First-principles data

When the (010) surface of TiSn2 (Fddd) is calculated with r2SCAN, the work function is 4.02 eV.
We ran r2SCAN on AlBeNa3O8Si2 (P21212) and found that its magnetic moment per atom is 0.00 μB/atom.
We ran r²SCAN+rVV10 on AlSe (R3m) and found that its volumetric mass density is 3.52 g cm⁻³, its energy above the convex hull of competing phases is 11 meV/atom and its cohesive energy per atom is 4.04 eV/atom.
When I6MgMn2 (P-31m) is calculated with r²SCAN+U+rVV10, the volumetric mass density is 4.85 g cm⁻³ and the energy above the convex hull of competing phases is 0 meV/atom.
We ran r²SCAN+rVV10 on a (10-1) slab of tetrachlorodiphosphine (P2Cl4) (P21/c) and found that its surface energy γ is 0.12 J m-2.
We ran r2SCAN on Al3CuLa (I4mm) and found that its volume per atom is 19.6 Å³ per atom.
We ran r2SCAN on Co2O5Zn (C2/m) and found that its shear modulus of elasticity is 52 GPa and its Young's modulus (Y) is 138 GPa.
We ran r2SCAN on Au3AsSe4 (Pmn21) and found that its volume per atom is 25.2 Å³ per atom.